Computed values

HISS run on Si dangling bond (backed by three O) with added OH near the interface of SiO2 on the polar faces of 4H-SiC, 4.6 Å into a-SiO2 from interface 1, SiO2/4H-SiC(0001) (Si face) (remark: one site in one model; the site was built around H, so may be tight; a lower structure may be missing; not checked against measurements) finished: passivation reaction energy (negative if exothermic) exchanging atoms with O2 molecules and H2 molecules (Fermi level at mid-gap of 4H-SiC) = -5.19 eV, passivation reaction energy (negative if exothermic) from H2O, releasing 1/2 H2 (Fermi level at mid-gap of 4H-SiC) = -2.43 eV
DFT-r2SCAN run on Si dangling bond (backed by two Si and one O) with added OH near the interface of HfO2 on Si(001), 0.6 Å into the silicon from its lower (001) interface with HfO2 (interface 2) (remark: one site in one model; the site was built around H, so may be tight; a lower structure may be missing; not checked against measurements) finished: passivation reaction energy (negative if exothermic) exchanging atoms with O2 molecules and H2 molecules (Fermi level at mid-gap of Si) = -4.88 eV, passivation energy with H2O, releasing 1/2 H2 (negative if exothermic, Fermi level at Si midgap) = -2.40 eV